DFT results

Compound & Symmetry & System & Functional & Result & measured \\
\hline
monoclinic SiO2 & Cc & (001) in-plane biaxial strain of +1.5% & PBEsol & calculated energy band gap 5.56 eV & unstrained SiO2 (quartz, P3121): band gap = 9.0 eV (approximate) \\
Zr2VCo2Cu & C2/m & - & r2SCAN & density of states within about 0.4 eV of the Fermi energy 1.004 states/eV per atom & - \\
tetragonal MoRh3Al2 & P4/mmm & +0.75% uniaxial strain parallel to [001] & HSE06 & calculated energy band gap 0.00 eV & - \\
Ta4ReS10 & Cm & on the lattice of Ta4ReSe10 & PBEsol & density of states within about 0.4 eV of the Fermi energy 0.423 states/eV per atom; maximum spin magnetic moment on a single atom 0.000 Bohr magnetons & - \\